Computed values

| crystal | case | method | remark | removal energy (at the easiest site found, with any ligands taken from the surface) [eV] |
|---|---|---|---|---|
| initially clean ZrN(100) after adsorption of 1.2 O atoms per nm² | removal of one surface atom as ZrO(g), 0.84 nm² supercell | RPBE//r²SCAN+rVV10 | not checked against measurements; a rebuilt layer, which a real surface needn't reach; an upper bound | 6.22 |
| OH-terminated MgO(111) (initial bridging hydroxyl density 13.1 nm⁻²) with HCl adsorbed at a coverage of 2.2 nm⁻² | removal of one surface atom as MgCl2(g), 0.92 nm² supercell | RPBE//r²SCAN+rVV10 | not checked against measurements; an upper bound | 3.56 |